DFT results

Formula & Space group & Case & Theory & Remark & Result \\
\hline
AlIn$_5$As$_2$P$_4$ & P1, No. 1 & +1% biaxial strain parallel to (010) & HSE06 & - & distance from arsenic to the furthest atom in its first coordination sphere 2.661 Å; ε$_⊥$ (normal to the (010) plane) -0.829 % \\
Ga$_3$Ru$_7$ & C2/m, No. 12 & - & MACE-MPA-0 (machine-learned potential) & without LO-TO splitting & highest phonon wavenumber at q = 0 (without LO–TO splitting) 219 1/cm \\
C$_4$Br$_4$S$_3$ & P$\bar{1}$, No. 2 & -0.75% biaxial strain parallel to (010) & r2SCAN+D3(BJ)-ATM & doubtful & orientationally averaged effective hole mass (harmonic average) 3.003 m_0 \\
MnCu2Ga & Fm-3m & started as I4/mmm & MACE-MPA-0 (machine-learned potential) & - & shear modulus (VRH average) 33.84 GPa; Young's modulus E in the Hill approximation 92.30 GPa; c$_{11}$ 123.8 GPa; c$_{12}$ 107.7 GPa; c$_{44}$ 78.41 GPa; relative total energy (Fm$\bar{3}$m phase taken as zero) 0.00 meV per atom \\
BaBiSe2F & P4/nmm & +1.5% uniaxial strain along [110], other dimensions held & GLLB-SC & - & average electron effective mass 0.18 m_0 \\
Mg2Ru2Ga3 & C2/m & - & r2SCAN & - & average volume per atom 16.3 Å^3/atom \\
MgSc2Ni & P4/mmm & - & mBEEF & - & DOS near E$_F$ (about ±0.2 eV) 0.721 states/eV per atom; avg. Fermi velocity v$_F$ 4.191 10⁵ m/s \\
Co$_6$Mn$_5$Ge & Immm, No. 71 & - & PBEsol & - & a-axis length 3.977 Å; b-axis length 5.639 Å; unit-cell parameter c 11.95 Å; ρ$_{calc}$ 8.683 g/cm³; average nearest-neighbour interatomic distance 2.429 Å; minimum first-shell coordination distance d$_{min}$ of Co 2.425 Å \\